With r2SCAN+rVV10, we obtain for I6Li2Se [R-3, no. 148] an enthalpy of formation of -0.6 eV atom⁻¹.